Computed values

r²SCAN+rVV10 shifted to the HSE06 gap run on HoTlNa2Br6 in R3, No. 146 (remark: 4f levels left out) finished: direct optical absorption onset E_onset at 1 μm⁻¹ = 4.92 eV, computed E_onset − E_g = 0.03 eV, direct optical absorption onset E_onset at 10 μm⁻¹ = 4.98 eV, coefficient of direct absorption for 589 nm light = 0.00 per μm, η_max of an ideal 0.5 μm thick solar cell (direct transitions only) = 0.0 %
DFT-r2SCAN run on BeCuRbSe2 in Cmme, No. 67 finished: effective mass of electrons = 0.52 m0
r²SCAN shifted to the HSE06 gap run on CdSbS2Cl in Pnma, No. 62 finished: static refractive index n(0) = 2.70, ε_∞ = 7.28, index of refraction at 589 nm = 2.97, Δn (long-wavelength limit) = 0.309, Δn at 589 nm = 0.445, direct optical absorption onset E_onset at 1 μm⁻¹ = 2.92 eV
DFT-r2SCAN run on CrAuGeS3 in Cmcm, No. 63 finished: cell volume per atom = 19.2 Å³ per atom
r²SCAN+U+rVV10 run on MnAgNaI4 in I-4, No. 82 finished: Ag 4d orbital occupancy per atom = 9.9, occupied Ag 4d band centre relative to the VBM = -2.57 eV, Mn 3d orbital occupancy per atom = 5.3, occupied Mn 3d band centre relative to the VBM = -3.80 eV, I 5p orbital occupancy per atom = 5.6, occupied I 5p band centre relative to the VBM = -1.76 eV
DFT-r2SCAN run on Zn6Ti5Zr in Immm, No. 71 finished: formation energy = -0.23 eV per atom
DFT-r2SCAN run on IrZrP in P2_1/m, No. 11 finished: avg. Im ε_inter for λ from 800 to 2500 nm = 22
DFT-r2SCAN run on Ni4Pt4Cu in I4/mmm finished: magnetisation μ_0M = 0.49 T, spin polarisation at the Fermi level = -66 %
DFT-r2SCAN run on ScAcGeO5 in C2/c, No. 15 finished: average Bader charge of Sc = 2.12 e, average Bader charge of Ac = 2.34 e, average Bader charge of Ge = 2.42 e, average Bader charge of O = -1.38 e
DFT-r2SCAN run on Rh4MgBa2Sb3 in P-4m2, No. 115 finished: Ba 5p orbital occupancy per atom = 6.0, centre of gravity of the occupied Ba 5p states with respect to the Fermi energy = -13.32 eV, Rh 4d orbital occupancy per atom = 8.7, centre of gravity of the occupied Rh 4d states with respect to the Fermi energy = -2.25 eV, Sb 5s orbital occupancy per atom = 1.6, centre of gravity of the occupied Sb 5s states with respect to the Fermi energy = -9.91 eV
DFT-r2SCAN run on LaMgZn4 in P6/mmm finished: reflectance (λ = 450 nm) = 60 %, reflectance (λ = 550 nm) = 55 %, reflectance (λ = 633 nm) = 54 %, reflectance (λ = 650 nm) = 53 %
DFT-r2SCAN run on Y2Ni3PtP4 in P-4m2 finished: formation energy = -1.04 eV per atom
r²SCAN+U run on FeMn2F8 in I-42m, No. 121 finished: Mn 3d orbital occupancy per atom = 4.9, centre of gravity of the occupied Mn 3d states with respect to the Fermi energy = -3.38 eV, Fe 3d orbital occupancy per atom = 5.6, centre of gravity of the occupied Fe 3d states with respect to the Fermi energy = -7.17 eV, F 2p orbital occupancy per atom = 5.7, centre of gravity of the occupied F 2p states with respect to the Fermi energy = -4.62 eV
DFT-r2SCAN run on PdPtCuAg in R3m finished: modulus of elasticity in shear = 58.1 GPa, Young's modulus = 157 GPa, Poisson ratio (ν) = 0.35, volumetric mass density = 13.3 g/cm³, inverse volume compressibility = 175 GPa, universal anisotropy factor A_U = 0.66
r²SCAN+U+rVV10 run on Mn2TlRbBr8 in P-3, No. 147 finished: V_zz at the Mn nucleus = -2.53 ×10²¹ V/m², η_Q(Mn) = 0.00, magnitude of e²qQ/h at the Mn site = 20.2 MHz, highest Mn NQR frequency = 6.06 MHz
DFT-r2SCAN run on Zn2TeO3F2 in Pnma, No. 62 finished: cell volume per atom = 12.4 Å³ per atom